Computed values

When Co on Ge's site at the perfect screw dislocation in Ge (Fd-3m) (Burgers vector 1/2⟨110⟩, line along ⟨110⟩, core structure: glide set, reconstructed with a double period, one defect per 16.1 Å of line) is calculated with r2SCAN (remark: this method missed its lab check in Si), the dislocation binding energy of the defect with charge 0, positive if attractive is 0.71 eV and the dislocation binding energy of the defect with charge -1, positive if attractive is 0.70 eV. We ran RPBE on PBEsol geometries on Fe on W's site at the ⟨100⟩ edge dislocation in W (Im-3m) (Burgers vector ⟨100⟩, line along ⟨011⟩, glide plane (011), one defect per 8.9 Å of line) (remark: the same calculation in r2SCAN missed its lab check) and found that its segregation energy to the dislocation, sign chosen so that positive means attraction is 1.76 eV.